At the r2SCAN+rVV10 level, a free-standing (111) film of 5 cation layers cut from polar orthorhombic (Pca21) Hf0.5Zr0.5O2 (polar axis c, Hf and Zr in alternate planes, 1×2 cell, with 3 × (OH⁻ added on the positive face and H⁺ added on the negative face) per 91 Å² cell) (remark: not checked against measurements) shows a mean bond length of OH bound to 2 cations (at the polarization's negative face) of 2.22 Å and a mean Bader charge of OH bound to 2 cations (at the polarization's negative face) of -0.71 e.
According to r2SCAN+rVV10, a free-standing (001) film of 6 cation layers cut from tetragonal (P42/nmc) ZrO2 (indexed on a 3.6 × 3.6 × 5.2 Å cell, with 1 NH3 taken up on each face per 26 Å² cell) (remark: not checked against measurements; the film left that phase as it relaxed, and what it became depends on the search; sensitive to the arrangement of H) has a mean bond length of OH bound to 2 cations (at the face with the higher vacuum level) of 2.17 Å and a mean Bader charge of OH bound to 2 cations (at the face with the higher vacuum level) of -0.71 e.